First-principles data

trigonal Pr2O3 (P-3m1), uniaxially strained by +1% along [0001], zero transverse strain / HSE06 hybrid DFT / net magnetization 0.80 μB/atom
PdPt3 (R-3m) / EAM (force field) / frequency of the lowest Γ-point optical mode (negative values denote imaginary frequencies) 52.52 1/cm
trigonal TiVI6 (P-31m), under uniaxial strain of +0.5% in the [0001] direction / LDA (VWN) / mean density of states in a window of roughly ±0.2 eV centred on E_F 0.752 states/eV per atom / spin polarization near the Fermi level 66.78 % / largest on-site spin moment 2.070 μ_B
tetragonal BaCaZr2O6 (P4/mmm), with the lattice vectors of SrCaZr2O6 / DFT (PBEsol) (remark: doubtful) / harmonic mean of the directional hole effective masses 1.216 m_e